With transition-state theory on HSE06-D3(BJ)//r²SCAN+rVV10, we obtain for the reaction C2H5* + H2O → C2H6O + H* at a full inhibitor layer of iodoethane (bound by EtI → C2H5* + I*; 1.7 per nm²) on non-crystalline HfO₂ with 6.7 surface OH groups per square nanometer (lateral cell area 1.19 nm², under 10 Pa of gas) (remark: r2SCAN+rVV10 missed its lab check on layers' densities and losses; one patch of a glass that a learned potential made) an Arrhenius parameter E_a for the rate constant from the adsorbed state at 250 °C of 2.08 eV, a log10 of the forward rate constant from the adsorbed state (s⁻¹) at 250 °C of -7.5, a decadic logarithm of the reverse reaction rate constant, k in s⁻¹, at 250 °C of -6.9 and a log10 of the reaction probability per surface collision at 250 °C of -17.8.
With transition-state theory on rev-vdW-DF2//r²SCAN+rVV10, we obtain for the reaction C5H14NSi* → CH2* + C4H12NSi* at a full inhibitor layer of (dimethylamino)trimethylsilane (bound by SiMe3(NMe2) → SiC5H14N* + ½ H2; 1.9 per nm²) on clean ruthenium (0001) surface (in-plane cell area 1.57 nm²) (remark: r2SCAN+rVV10 missed its lab check on layers' densities and losses; a lower path may exist; with estimated vibrations) an activation energy of the forward reaction from the local Arrhenius slope at 250 °C of 0.22 eV, a log10 of the forward reaction rate constant in s⁻¹, T = 250 °C of 10.8 and a log10 of the forward turnover frequency in s⁻¹ at 250 °C, neglecting the reverse reaction of 10.8.
With transition-state theory on r²SCAN+rVV10, we obtain for the reaction RuCpEt(CO)2 → Ru(C5H5)(CO)2* + Et* (RuCpEt(CO)2 = dicarbonyl(cyclopentadienyl)(ethyl)ruthenium) at a full inhibitor layer of butanethiol (bound by BuSH → C4H9S* + ½ H2; 5.6 per nm²), less one molecule per cell, on clean TiN(100) surface (lateral cell area 1.78 nm², under 10 Pa of gas) (remark: not checked against measurements; from a constrained structure, not a true saddle; its electronic state is in doubt; the final products' energy is unknown; the inhibitors move aside, over an unknown barrier; the reference layer relaxed to a lower form; with estimated vibrations) a log10 of the net rate per site in s⁻¹ at 150 °C, ignoring competing reactions of -40.9, a log10 of the net rate per site in s⁻¹ at 250 °C, ignoring competing reactions of -33.2 and a log10 of the net rate per site in s⁻¹ at 350 °C, ignoring competing reactions of -27.9.
With rev-vdW-DF2//r²SCAN+rVV10, we obtain for H2 adsorbed on a full inhibitor layer of butyl(dimethylamino)dimethylsilane (bound by SiMe2(nBu)(NMe2) → SiC8H20N* + ½ H2; 2.0 per nm²) on clean tungsten (110) surface (in-plane cell area 1.48 nm²) (remark: r2SCAN+rVV10 missed its lab check on layers' densities and losses) an adsorption energy for molecular (undissociated) adsorption, negative if favorable of -0.10 eV.
Calculations on the reaction O-H* + CoCp(CO)2 → O-Co(CO)2* + CpH (CoCp(CO)2 = dicarbonyl(cyclopentadienyl)cobalt) at a full inhibitor layer of (dimethylamino)trimethylsilane (bound by SiMe3(NMe2) + H* → SiC3H9* + C2H7N; 2.8 per nm²), less one molecule per cell, on amorphous SiO2 with 4.1 OH per nm² (1.45 nm² cell) with r²SCAN+rVV10 (remark: one patch of a glass that a learned potential made; the slab has a lower form) yield a H–C distance between the reacting atoms in the transition state of 1.33 angstrom, a Co–O distance between the reacting atoms in the transition state of 2.12 angstrom, an O–H distance between the reacting atoms in the transition state of 1.30 angstrom, a r_TS(Co–C), shortest of 5 reacting contacts of 1.99 angstrom and a TS Co–C distance (reacting, longest of 5) of 2.63 angstrom.
With rev-vdW-DF2//r²SCAN+rVV10, we obtain for the reaction C5H13O3Si* + H2O → C5H14O3Si + OH* at a full inhibitor layer of trimethoxy(propyl)silane (bound by Si(nPr)(OMe)3 + H* → SiC5H13O2* + CH4O; 2.0 per nm²) on amorphous WO3 with 4.1 OH per nm² (a model of tungsten's native oxide) (1.46 nm² cell) (remark: r2SCAN+rVV10 missed its lab check on layers' densities and losses; one patch of a glass that a learned potential made) a ΔE, separated reactants → adsorbed products of -0.11 eV, a reaction energy between isolated reactants and isolated products of 0.87 eV and a desorption energy of the gaseous by-product of 0.98 eV.
Calculations on the reaction Ru(tmm)(CO)3 → Ru(tmm)(CO)2* + CO* (Ru(tmm)(CO)3 = tricarbonyl(trimethylenemethane)ruthenium) at a full inhibitor layer of CF3COOH (bound by CF3COOH → C2O2F3* + ½ H2; 6.1 per nm²), less one molecule per cell, on clean copper (111) surface (lateral cell area 1.48 nm², under 10 Pa of gas) with transition-state theory on optB88-vdW//r²SCAN+rVV10 (remark: not checked against measurements; a surface atom is drawn up, over an unknown barrier; an unconfirmed saddle; the inhibitors move aside, over an unknown barrier; with estimated vibrations) yield a log10 of the forward rate constant from the adsorbed state (s⁻¹) at 250 °C of -5.7.